Calculated properties

| crystal | space group | theory | mean plasma frequency [eV] |
|---|---|---|---|
| Sc$_{5}$GeS$_{4}$ | I4/m, no. 87 | r²SCAN, from the Fermi surface | 4.71 |
| Sc$_{3}$In$_{2}$Te$_{6}$ | C2/m, no. 12 | r²SCAN+rVV10, from the Fermi surface | 2.07 |